Task: estimate the LAK on r²SCAN geometries result for a Zn atom (bonded to 5 O; 3.91 Å from the defect) at an O vacancy holding one H (charge -1; as H on metal; the missing O was bonded to 1 Ga and 2 Zn; nearest metals Zn at 1.5 Å, Ga at 1.6 Å, Zn at 1.9 Å, Ga at 3.2 Å and Zn at 3.2 Å) in a-GaZnO (Ga:Zn = 1:2) (remark: such values missed their lab check; a learned potential made the glass; metals trap two of the electrons, and in HSE06 such forms are almost never as stable as charge +1).
Answer: ⁶⁷Zn NMR quadrupolar coupling parameter C_Q -30.7 MHz

Q: What does HSE06 on r²SCAN geometries give for a Zn atom (bonded to 4 O at 1.90 to 2.06 Å) in a-GaZnO (Ga:Zn = 1:5) (defect-free, quenched sample 7) (remark: such values missed their lab check; a learned potential made the glass)?
A: The ⁶⁷Zn NMR quadrupolar coupling parameter C_Q is -12.7 MHz.

Task: estimate the r²SCAN result for a Zn atom (bonded to 4 O at 1.91 to 2.05 Å) (the lower in coupling of 2 such) in a-InZnO (In:Zn = 1:5) (defect-free, quenched sample 4) (remark: such values missed their lab check; a learned potential made the glass).
Answer: ⁶⁷Zn NMR quadrupolar coupling parameter C_Q 20.0 MHz and EFG tensor asymmetry 0.81